{"compound": "La adatom on the Si-terminated (112) surface of ThSi2-type LaSi2", "system": "ideal cut, lowest-energy termination", "method": "PBEsol + transition-state theory with r²SCAN vibrations", "remark": "the same calculation in r2SCAN missed its lab check on pure metals' adatoms; this ideal face wouldn't be stable in equilibrium", "log10 of the defect's own diffusion coefficient in cm²/s at 300 °C (across [-110])": -11.5, "log10 of the surface mass-transport diffusivity δD in cm³/s at 100 °C (across [-110], stoichiometric crystal)": -65.5, "log10 of the surface mass-transport diffusivity δD in cm³/s at 300 °C (across [-110], stoichiometric crystal)": -45.5, "log10 of the surface mass-transport diffusivity δD in cm³/s at 400 °C (across [-110], stoichiometric crystal)": -39.9}
{"compound": "Al vacancy on Al-terminated D023 Al3Zr(110)", "system": "ideal cut, lowest-energy termination", "method": "RPBE + transition-state theory with r²SCAN vibrations", "remark": "the same calculation in r2SCAN missed its lab check on pure metals' adatoms", "log10 of the defect's own diffusion coefficient in cm²/s at 300 °C (across [-110])": -12.1, "log10 of the surface mass-transport diffusivity δD in cm³/s at 100 °C (across [-110], stoichiometric crystal)": -34.0, "log10 of the surface mass-transport diffusivity δD in cm³/s at 300 °C (across [-110], stoichiometric crystal)": -25.4, "log10 of the surface mass-transport diffusivity δD in cm³/s at 400 °C (across [-110], stoichiometric crystal)": -23.0}
{"compound": "RhSi", "space_group": "P213, no. 198", "system": "Rh_Si-V_Si pair", "method": "RPBE + transition-state theory with r²SCAN vibrations", "remark": "the same calculation in r2SCAN missed its lab check on diffusion in compounds", "log10 of the defect's own diffusion coefficient in cm²/s at 300 °C": -10.6}
{"compound": "Al5W", "space_group": "P6322, no. 182", "system": "W_Al-V_Al pair", "method": "RPBE + transition-state theory with r²SCAN vibrations", "remark": "the same calculation in r2SCAN missed its lab check on diffusion in compounds; a lower path may exist", "log10 of the defect's own diffusion coefficient in cm²/s at 300 °C (in the basal plane)": -18.1}